First-principles data

Compound & Symmetry & System & Method & Remark & Result \\
\hline
Zr2TiSi2 & P4/mbm & - & vdW-DF & - & density of states within about 0.4 eV of the Fermi level 0.861 states/eV per atom \\
PdNi5PtGe4 & P3m1 & neutral Ni vacancy (next to 6 Ge, 4 Ni and 1 Pt), 33-atom cell & HISS & - & density of states within about 0.4 eV of the Fermi level 0.328 states/eV per atom \\
HfZr₇S₄ & P3̄m1 & middle dopant–dopant configuration & HSE06 & - & density of states within about 0.4 eV of the Fermi level 0.346 states/eV per atom \\
Hf₃Ti₂C₂N₃ & Imm2 & - & HSE06 & - & density of states within about 0.4 eV of the Fermi level 0.247 states/eV per atom \\
Ga₄AlSb₅ & F222 & antimony-site germanium (site 3 of 3), site fraction 1/15 & HSE06 & - & density of states within about 0.4 eV of the Fermi level 0.343 states/eV per atom \\
rock-salt ScS & Fm-3m & Cu substituting for Sc, 1 in 16 & AM05 & - & density of states within about 0.4 eV of the Fermi level 0.509 states/eV per atom \\
RhCo₈ & I4/mmm & - & HSE06 & doubtful: the cells may be in different spin or electronic states, so their differences needn't come from the stated change & density of states within about 0.4 eV of the Fermi level 0.435 states/eV per atom; spin polarisation near the Fermi level -49.27 %; largest spin moment on one atom 2.048 μB \\
Co₂NiAgAl₄ & C2/m & cobalt-site iron, site fraction 1/8 & HSE06 & - & density of states within about 0.4 eV of the Fermi level 0.228 states/eV per atom; spin polarisation near the Fermi level -9.12 %; net spin moment of the cell 10.05 μB; largest spin moment on one atom 1.852 μB \\
hexagonal ZrO & P6̄2m & zirconium-site platinum (3-fold site), 11.1% Pt doping & TASK & - & density of states within about 0.4 eV of the Fermi level 0.142 states/eV per atom \\
ZrS & P4/nmm & zirconium-site lanthanum, site fraction 1/16 & HISS & - & density of states within about 0.4 eV of the Fermi level 0.446 states/eV per atom \\
Ta₂V₃Sn & P6₃/mmc & neutral interstitial hydrogen, 36-atom supercell & r2SCAN+SOC & - & density of states within about 0.4 eV of the Fermi level 1.000 states/eV per atom \\
Y₂BiTe & R3̄m & tellurium-site sulfur, site fraction 1/7 & HSE06 & - & density of states within about 0.4 eV of the Fermi level 0.312 states/eV per atom \\
La₂Ru₅Si₄ & Fmmm & - & HSE06 & - & density of states within about 0.4 eV of the Fermi level 0.182 states/eV per atom; shear modulus (Hill average) 91.77 GPa; Young's modulus (Hill average) 231.7 GPa; Poisson's ratio (Hill average) 0.263 \\
Au₂Cu₃InSn₆ & Cm & neutral gold on the copper site (next to 1 Cu, 1 In and 6 Sn), 36-atom supercell & r²SCAN & - & density of states within about 0.4 eV of the Fermi level 0.335 states/eV per atom \\
RuCo₂Ni₃Al₆ & I4mm & neutral cobalt on the nickel site (site 3 of 3), 24-atom supercell & PBEsol & - & density of states within about 0.4 eV of the Fermi level 0.503 states/eV per atom; spin polarisation near the Fermi level 2.61 %; net spin moment of the cell 1.073 μB; largest spin moment on one atom 0.258 μB \\
ZrTi₄Co & P4/mmm & - & LDA & - & density of states within about 0.4 eV of the Fermi level 1.172 states/eV per atom; largest spin moment on one atom 0.000 μB \\